{"compound": "AlSb(110) surface without adsorbates", "system": "reaction AsH3(g) → AsH2* + H* (dissociative adsorption; AsH2 goes to the Al atom and H to the Sb atom) at two bonded surface atoms (bare Al and bare Sb), cell cross-section 1.61 nm² parallel to the surface", "method": "r2SCAN+rVV10", "As-Al bond length of the newly formed bond in the product [Å]": 2.45, "H-Sb bond length of the newly formed bond in the product [Å]": 1.79}